Q: What does DFT (PBE) give for cubic Ba2TiSnO6 (space group Fm-3m, cubic) ((110)-plane biaxial strain: +2.25%)?
A: The calculated min. direct gap is 2.390 eV.

Q: What does DFT (PBEsol) give for orthorhombic barium metatitanate?
A: The calculated min. direct gap is 2.482 eV.
In experiments on BaTiO3 (tetragonal, P4mm), the smallest direct gap is 3.13 eV (single crystal, 298 K, from k^2 extrapolation, optical absorption edge).

Task: estimate the r2SCAN+rVV10 result for trigonal Se (elemental selenium) (space group P3_121, trigonal) (+3% biaxial strain in (0001), no Poisson relaxation).
Answer: reciprocal of the direction-averaged inverse hole effective mass 0.453 m_0, strain-induced change in total energy 3.629 meV/atom and ⟨σ∥⟩ (tension positive) 0.737 GPa
As measured, unstrained Se (trigonal, P3121) has a hole mass of 1.4 m_e (density-of-states).

Task: estimate the DFT (PBE) result for InGaAlN3 (space group P3m1).
Answer: calculated min. direct gap 0.697 eV

Q: What does DFT (PBEsol) give for a sheet of W2Se3S (remark: doubtful)?
A: The valence band maximum below the vacuum level is 5.43 eV.

Task: estimate the MACE-MPA-0 (machine-learned potential) result for Ca3PbSe4 (space group Pmmm).
Answer: formation energy -1.66 eV/atom

Task: estimate the WC result for rhombohedral Co3NiSi4 (space group R3, rhombohedral) ((0001)-plane biaxial strain: -1.5%).
Answer: mean density of states in a window of roughly ±0.2 eV centred on EF 0.399 states/eV per atom, strain-induced change in total energy 6.785 meV/atom and ⟨σ∥⟩ (tension positive) -6.945 GPa

Task: estimate the PET-OMat-S (machine-learned potential) result for monoclinic In2Ga8As5Sb5 (space group Cm, monoclinic) ((001)-plane biaxial strain: +2%).
Answer: strain-induced change in total energy 6.491 meV/atom and ⟨σ∥⟩ (tension positive) 1.814 GPa

Task: estimate the DFT (PBEsol) result for monoclinic ZrGeSiO6 (space group P2, monoclinic).
Answer: formation energy -2.43 eV/atom

Q: What does PBE+U give for orthorhombic CaNdFeO4 (space group Cmc2_1, orthorhombic)?
A: The V/N is 13.1 A^3/atom.

Task: estimate the MACE-MPA-0 (machine-learned potential) result for tetragonal Pb2HfTiO6 (space group P4mm, tetragonal) (starting from the monoclinic Cm structure).
Answer: relative energy vs. the P4mm polymorph 0.00 meV/atom

Task: estimate the r2SCAN meta-GGA result for monoclinic Pb2GeSi5 (space group Cm, monoclinic).
Answer: unit-cell edge length a 8.168 Å, unit cell dimension b 8.270 Å, c-axis lattice parameter 5.834 Å, ρ 5.288 g/cm³, mean nearest-neighbour distance 2.469 Å and interaxial angle β in the conventional cell 90.55 °

Task: estimate the DFT-LDA result for rhombohedral GeSi4C5 (space group R3m, rhombohedral).
Answer: ρ 3.873 g/cm³, mean nearest-neighbour distance 1.883 Å, unit-cell edge length a 3.097 Å, c-axis lattice parameter 37.94 Å and average of the 4 shortest interatomic distances from the Ge site 1.933 Å

Q: What does PW91 give for antiperovskite tetracobalt nitride (with the lattice vectors of Mn4N)?
A: The total magnetic moment per atom is 1.25 μ_B/atom.

Q: What does PBE+D3(BJ) give for orthorhombic ZnSnO2 (space group Imma, orthorhombic)?
A: The ρ is 5.328 g/cm³, the mean nearest-neighbour distance is 2.071 Å, the unit-cell edge length a is 5.500 Å, the unit cell dimension b is 5.574 Å, the c-axis lattice parameter is 8.786 Å and the average of the 4 shortest interatomic distances from the Zn site is 2.016 Å.

Q: What does SevenNet-0 (machine-learned potential) give for rhombohedral Mo2Ru3 (space group R-3m, rhombohedral) ((10-10)-plane biaxial strain: -1%)?
A: The strain-induced change in total energy is -0.011 meV/atom and the ⟨σ∥⟩ (tension positive) is -1.698 GPa.